[RPBE on r2SCAN geometries] CoSi2 (Fm-3m), Hf on Co's site, rich limits set by the pure elements or spontaneous vacancies, ignoring other compounds (remark: not checked against measurements): solution energy (Co-rich, Hf from bulk Hf) = 2.88 eV, solution energy (Si-rich, Hf from bulk Hf) = 1.64 eV